Calculated properties

Ti6GaN (R-3); PET-MAD-S 1.6 (machine-learned potential); ΔH$_f$: -0.64 eV/atom
Nb$_6$Co$_5$Rh (C2/m); MACE-MPA-0 (machine-learned potential); ΔH$_f$: -0.13 eV/atom
Ga6AsP5 (R3); WC; ΔH$_f$: -0.36 eV/atom
Ba$_5$Cr$_5$O$_{14}$ (P$\bar{3}$m1); r²SCAN+rVV10 (remark: not the ground state); ΔH$_f$: -2.76 eV/atom